Simulation summary

compound, case, method, remark, "E_sol vs. Y₂O₃ (bixbyite, consumed) and HfO₂ (monoclinic, released) [eV per Y]"
isolated slab with 6 metal-atom layers built from bulk P42/nmc Hf₀.₅Zr₀.₅O₂ in the (101) orientation, "indexed on a 3.6 × 3.6 × 5.2 Å cell, Hf and Zr in alternate planes, with 2 H2O taken up on each face, doped with 2 Y for Hf and 1 O vacancy per 45 Å² cell, dopants in the outermost cation layer at the face with the higher vacuum level before doping", LDA on r2SCAN+rVV10 geometries, not checked against measurements, -0.619